Simulation summary

AlV on amorphous Al2O3 was studied in r2SCAN with HSE06 band edges (remark: a learned potential made the glass; doubtful), where its Schottky barrier Φ_p equals 4.64 eV. ordered Ba0.125Sr0.875TiO3 [Pm-3m] was studied in DFT (r2SCAN), where its compression modulus equals 188 GPa. Within DFT (r2SCAN), CoY4Se3 [P2/c] is found to have a shear modulus of elasticity of 43 GPa and a modulus of elasticity of 106 GPa. R-3m RbSmO2(0001) on F-43m BP(111)B, fit 2 was studied in r2SCAN+rVV10, where its shortest interatomic distance across the interface equals 3.51 Å. GaP(100) with a Ta overlayer was studied in r2SCAN with HSE06 band edges (remark: this method failed a lab check: a barrier's change between two contacts on one III–V crystal; this method failed a lab check: a barrier's change between two nitrides or other such compounds on Si or Ge), where its Schottky barrier Φ_n equals 1.29 eV and its Schottky barrier Φ_p equals 0.942 eV. Within r2SCAN+rVV10, a film of Ca3SnO(110) [Pm-3m] on SrS2(112) [I4/mcm] is found to have a W_sep of 1.63 J m⁻², a shortest interatomic distance across the interface of 2.59 Å and an interface dipole of -0.710 eV. Fm-3m Cu(111) on P4/nmm NaMgAs(001) was studied in r2SCAN+rVV10, where its shortest interatomic distance across the interface equals 2.55 Å and its interface dipole equals 2.87 eV. YMg(110) [Pm-3m]/Bi2In4S9(100) [P2_1/m] was studied in r2SCAN+rVV10 with HSE06 band edges (remark: this method failed a lab check: a barrier's change between two metals on one substrate), where its Schottky barrier Φ_n equals -0.101 eV and its Schottky barrier Φ_p equals 2.41 eV. Within hybrid DFT (HSE06), SnHf3O8 [P2] is found to have a computed band gap of 5.51 eV. SrZrO3 [Pnma] was studied in r2SCAN+rVV10, where its interfacial adhesion work W_adh with Ag(111) at the r²SCAN+rVV10 level equals 0.82 J m⁻², its interface energy with Ag(111) (r2SCAN+rVV10) equals 1.85 J m⁻² and its W_ad/W_coh with Ag(111) (r²SCAN+rVV10) equals 0.35. Within r2SCAN+rVV10, a film of NiMnSb(111) [F-43m] on Bi2Se3(0001) [R-3m] is found to have a shortest interatomic distance across the interface of 2.35 Å and an interface dipole of -1.24 eV. Within r2SCAN+rVV10, a film of Ni3Ge(110) [Pm-3m] on Ru(0001) [P6_3/mmc] is found to have a W_sep of 4.56 J m⁻², a shortest interatomic distance across the interface of 2.36 Å and a contact potential across the interface of -0.695 eV.